Formula; Symmetry; Method; Remark; net spin moment [μ_B/atom]
K3PdH3; P42/mnm; DFT (r2SCAN); -; 0.0
CaPdO2; P4/mmm; r2SCAN+rVV10; -; 0.0
Ba32Ga12O; P1; r2SCAN+rVV10; -; 0.0
Cu3PSe3S; Pmn21; DFT (r2SCAN); -; 0.0
NaBiTi2O6; Amm2; DFT (r2SCAN); -; 0.0
Mg11Hg4PdTe16; I-42m; HSEsol; -; 0.0
Na2Er2Hg3; I4/mmm; r2SCAN+rVV10; 4f moments left out; 0.0
YOsB2; Pnma; DFT (r2SCAN); -; 0.0
La2NiCu2; C2/m; DFT (r2SCAN); -; 0.0
Y7SnN7; P4/mmm; DFT (r2SCAN); -; 0.0
BiMg2ScMo6O24; Pc; DFT (r2SCAN); -; 0.0
ScIn2W4N6; R-3m; r2SCAN+rVV10; the magnetic order is undecided; 0.0